First-principles data

compound	symmetry	case	method	remark	result
Ni2FeSe4	C2/m	spins parallel	OFR2	-	near-Fermi-level density of states (DOS, window half-width ≈ 0.4 eV) 0.716 states/eV per atom; DOS spin polarization near E_F -15.25 %; maximum local spin moment 0.800 Bohr magnetons
HgSn2PbSe4	Imma	Imma order with 62% unlike pairs	HSEsol	doubtful	near-Fermi-level density of states (DOS, window half-width ≈ 0.4 eV) 0.155 states/eV per atom
Mo4Ru2NiAl9	P4mm	on the lattice of Ti4Ru2NiAl9	revTPSS	-	near-Fermi-level density of states (DOS, window half-width ≈ 0.4 eV) 0.879 states/eV per atom
Pd4MgO8	R-3m	+1.2% shear strain between [11-20] and [1-100]	PBEsol	doubtful: the cells may differ in a second way, such as a distortion that only some of them made, so their differences needn't come from the stated change	near-Fermi-level density of states (DOS, window half-width ≈ 0.4 eV) 0.527 states/eV per atom
Au2InSb	Pm	-	PBEsol	-	near-Fermi-level density of states (DOS, window half-width ≈ 0.4 eV) 0.391 states/eV per atom
ordered HfTaSe3.5Te0.5	Pm	-	HSE06+D3(BJ)	-	near-Fermi-level density of states (DOS, window half-width ≈ 0.4 eV) 0.290 states/eV per atom
YLuCr2O8	I-4m2	spins ferromagnetic	PBEsol	-	near-Fermi-level density of states (DOS, window half-width ≈ 0.4 eV) 0.413 states/eV per atom; DOS spin polarization near E_F 93.29 %; maximum local spin moment 0.902 Bohr magnetons
Cr2La3N6	I4/mmm	spins alternating (100) planes	r²SCAN	-	near-Fermi-level density of states (DOS, window half-width ≈ 0.4 eV) 0.449 states/eV per atom